LAK predicts that orthorhombic Mg5ZnO6 (Cmmm) (remark: doubtful: it includes the strain energy of another functional's geometry) has a formation energy of -2.79 eV/atom.

PBE gives Sb substituting for Sn (site 2 of 3) in Ir5Sn7 (I4mm) (14.3% Sb) a density of states within about 0.4 eV of the Fermi level of 0.295 states/eV per atom.

PBE0@PBE gives the (110) surface of KI (Pm-3m) (15.4 Å film) a calculated smallest direct gap of 4.682 eV. Experiment gives bulk KI (rocksalt, Fm-3m) a band gap of 6.0 eV.

PBE+D3(BJ) predicts that an atomically thin sheet of monoclinic Bi2BrI5 (Cm) (thickness of 4 layers) (remark: doubtful) has an ionization potential of 6.46 eV.

PBE predicts that tetragonal Pt2AgZn (P4/mmm) has a lattice constant a of 2.863 Å and a lattice constant c of 7.606 Å.

r2SCAN gives a (110)-oriented surface of 3C-SiC (H-terminated 15.4 Å slab) a calculated band gap of 2.05 eV. When bulk SiC (cubic, F-43m) is measured, the band gap is 2.39 eV (300 K).

GW (G₀W₀@PBEsol) predicts that rock-salt CaSe (Fm-3m) has a calculated band gap of 3.44 eV. Experiment gives CaSe (Fm-3m) a band gap of 3.85 eV (NaCl type, single crystal, 2 K, indirect, X conduction band to Γ valence band).

PBE+D3(BJ) predicts that W2S3Te (Pmn21) has a lowest optical phonon at the zone centre (negative if imaginary) of 26.68 cm⁻¹.

SCAN predicts that an atomically thin sheet of rhombohedral Ga2TeS (R3m) (1 ML) has an electron effective mass of 0.21 m_e.

PBE+D3(BJ) gives an atomically thin sheet of alpha-SnO (thickness of 2 layers) an electron affinity of 3.48 eV. In experiments on SnO (P4/nmm), the electron affinity is 3.8 eV (printed film about 4 nm thick, UPS).

PBEsol predicts that a (001) film of CoRu (about 12 Å thick, with Mn for the outermost Ru) has a density of states within about 0.2 eV of the Fermi level of 1.406 states/eV per atom, a spin polarisation near the Fermi level of -2.00 % and a largest spin moment on one atom of 3.006 μB.

LDA gives a (110)-oriented surface of cubic MgO (Fm-3m) (6.0 Å thick film) an ionization potential of 5.04 eV. In the lab, MgO (Fm-3m) shows an ionisation energy of 6.7 eV (MIES).

r2SCAN gives a neutral vacancy on the germanium sublattice (V_Ge) (next to 1 Ge and 3 Si) in orthorhombic SiGe (Ama2) (supercell size: 32 atoms, chemical potential limit: Ge-rich) (remark: doubtful: a label or description may not fit the structure that was computed) a formation energy of 3.00 eV.

PBE+D3(BJ) gives an atomically thin sheet of orthorhombic Fe4SeTe3 (Amm2) (thickness of 2 layers) (remark: doubtful) a work function of 4.26 eV.

r2SCAN predicts that a neutral vacancy on the oxygen sublattice (V_O) in rhombohedral CsIO3 (R3m) (35-atom host supercell) has a mean outward shift of the defect site's first shell of neighbours of -0.158 Å and a largest shift of a host atom of 0.213 Å.

optB86b-vdW gives orthorhombic MoWSi4 (Cmmm) (remark: doubtful) a density of states within about 0.2 eV of the Fermi level of 0.084 states/eV per atom.

PBEsol gives a boron-on-tin substitution (B_Sn) in zinc-blende SnGe (1 in every 16 substituted) a lattice constant a of 6.021 Å, a mean distance from the doped site to its 4 nearest neighbours of 2.145 Å and a change in volume per atom of -4.620 %.

PBEsol predicts that tetragonal MnFePtNi (P4mm) has a magnetic moment of 1.83 μB/atom.

PBEsol predicts that a (11-20)-oriented surface of trigonal AuCuSn2 (P-3m1) (4.2 Å thick film) has a mean distance to the nearest neighbour of 2.603 Å, a distance between the film's outermost nuclei of 2.266 Å and a shortest distance between two atoms of 2.597 Å.

vdW-DF-C09 predicts that a (010)-oriented surface of monoclinic LaTaO4 (P2/c) (5.7 Å thick film) has a surface energy of 0.90 J/m2.

SevenNet-l3i5 (machine-learned potential) gives tetragonal SrLaCuO4 (I4mm) a formation energy of -2.24 eV/atom.

PBE predicts that a (10-10)-oriented surface of hexagonal MoP (P6_3/mmc) (14.0 Å thick film) has a density of states within about 0.2 eV of the Fermi level of 0.529 states/eV per atom.

r²SCAN+D3(BJ) predicts that a phosphorus-on-silicon substitution (P_Si) (site 3 of 5) in monoclinic Si5C4Ge (Cm) (1 in every 15 substituted) has a density of states within about 0.4 eV of the Fermi level of 0.127 states/eV per atom.

PBEsol gives the (001) surface of Ag2Ni3Sn2 (C2/m) (14.9 Å film) a surface energy of 1.23 J/m2.

PET-OMat-S (machine-learned potential) gives chalcopyrite CdGeAs2 a volume of 26.4 Å³/atom.

LDA predicts that the neutral vacancy (V_C) (site 2 of 2) in graphite (C) (P6_3/mmc) (supercell size: 36 atoms, reference: pure elements) (remark: doubtful: it includes the strain energy of another functional's geometry) has a formation energy of 8.19 eV.

PBE predicts that a (100)-oriented surface of tetragonal Sr2TiSnO6 (I4/m) (5.7 Å thick film) has a mean distance to the nearest neighbour of 2.025 Å, a distance between the film's outermost nuclei of 4.825 Å and a shortest distance between two atoms of 1.766 Å.

LDA gives an atomically thin sheet of rhombohedral GeGaSbTe4 (R3m) (thickness of 2 layers) a calculated band gap of 0.00 eV.

PBE predicts that a (001)-oriented surface of CrB-type ZrNi (4.0 Å thick film) has a density of states within about 0.2 eV of the Fermi level of 1.101 states/eV per atom.

PW91 predicts that IrNiGe2 (Pmn21) (remark: doubtful: it includes the strain energy of another functional's geometry) has a formation energy of -0.24 eV/atom.

AM05 predicts that a (111) film of Ni3Fe (about 8 Å thick, with Pd for the outermost Ni) has a calculated band gap of 0.00 eV.

PBE+D3(BJ) gives an atomically thin sheet of monoclinic WMoSe4 (C2/m) (thickness of 2 layers) a mean distance to the nearest neighbour of 2.531 Å, a height between the outermost atoms of 9.750 Å and a mean spacing of the layers of 6.390 Å.